DFT results

r2SCAN+D3(BJ) predicts that ReSeTe (Pm) has a formation energy of -0.07 eV per atom.
DFT-r2SCAN gives AgIn2 intermetallic (No. 166) a formation energy of 0.05 eV per atom.
r2SCAN+D3(BJ) predicts that calcium cadmium arsenide (Ca2CdAs2) (No. 36) (remark: doubtful: it includes the strain energy of another functional's geometry) has a formation energy of -1.14 eV per atom.
SevenNet-l3i5 (machine-learned potential) gives TaAgCu4 intermetallic (No. 216) a formation energy of 0.07 eV per atom.
RPA@PBEsol gives CsCl-type FeV (remark: doubtful: it includes the strain energy of another functional's geometry) a formation energy of -0.05 eV per atom.
DFT (LDA) predicts that InGaAlSb3 (Cc) has a formation energy of -0.15 eV per atom.
DFT-PBEsol gives GaB3Sb3As (No. 25) a formation energy of 0.26 eV per atom.
DFT-HSE06 predicts that SrOsIrSe6 (P312) has a formation energy of -0.45 eV per atom.
rVV10 gives Bi2Pb2STe4 (No. 160) a formation energy of -0.30 eV per atom.
DFT-r2SCAN predicts that NaInS2 (R-3m) has a formation energy of -1.11 eV per atom.
DFT-r2SCAN gives hafnium nickel phosphide (HfNiP) (No. 187) a formation energy of -1.16 eV per atom.
DFT-HSE06 gives lanthanum indium oxide (LaInO) (No. 129) a formation energy of -2.18 eV per atom.
DFT-HSE06 gives calcium iridium zinc carbide (Ca2IrZnC) (No. 123) a formation energy of -0.29 eV per atom.
DFT (LDA) predicts that AlInPAs (No. 17) has a formation energy of -0.37 eV per atom.
DFT-r2SCAN gives Cu4Cd4As3P (No. 107) a formation energy of -0.04 eV per atom.
DFT (LDA) predicts that Sn3P4 (P-43m) has a formation energy of 0.05 eV per atom.
DFT-HSE06 predicts that Sc6As3TeSe2 (No. 12) has a formation energy of -1.65 eV per atom.
DFT-PBEsol gives In2Al2ZnCdO8 (No. 8) a formation energy of -1.92 eV per atom.
rMS-RPBEl gives W5TaN6 (P3m1) a formation energy of 0.08 eV per atom.
rev-vdW-DF2 predicts that MgCa5Ge2O2 (No. 44) (remark: doubtful: it includes the strain energy of another functional's geometry) has a formation energy of -1.62 eV per atom.
DFT-PBEsol predicts that calcium tin sulfide (Ca2SnS4) (No. 55) has a formation energy of -1.45 eV per atom.
DFT (LDA) gives Al2Ga2N2AsSb (Pmm2) a formation energy of -0.43 eV per atom.
vdW-DF-cx predicts that ZnAg2SiS2Te2 (No. 42) (remark: doubtful: it includes the strain energy of another functional's geometry) has a formation energy of -0.24 eV per atom.
r2SCAN+SOC gives AlB3N2As2 (Cmm2) a formation energy of 0.00 eV per atom.